Q: What does HSE06 give for the Zr<sub>i</sub> defect in InP (indium monophosphide) (in the lowest-energy configuration along its migration path) (remark: the same calculation in r2SCAN missed its lab check)?
A: The relaxation volume (charge +4, Fermi level at the valence band top) is 38.3 Å³ and the relaxation volume (charge +4, Fermi level at the conduction band bottom) is 95.1 Å³.

Q: What does DD-r2SCAN give for the Al<sub>Hf</sub>-Al<sub>Hf</sub> complex in monoclinic hafnium(IV) oxide (ground-state structure at each charge state q) (remark: not checked against measurements)?
A: The relaxation volume (charge 0) is -8.5 Å³, the slope of the formation energy with tensile biaxial strain in the (001) plane (charge 0) is 403 meV/% and the slope of the formation energy with tensile strain under uniaxial stress along [100] (charge 0) is 77 meV/%.